Computed values

DFT-PBEsol gives Li5ZrNAs2 (P4/mmm) an elastic tensor component C33 of 212.7 GPa, an elastic tensor component C44 of 38.22 GPa, a VRH Poisson's ratio of 0.215, a polycrystalline longitudinal elastic wave velocity vl of 5.978 km s⁻¹, a transverse acoustic velocity vT in polycrystalline form of 3.602 km s⁻¹ and an elastic-constant Debye temperature TD of 481.8 K. PET-OMAD-S+D3(BJ) (machine-learned potential) gives BiSb5Te6 (P3m1) an elastic tensor component C44 of 43.70 GPa.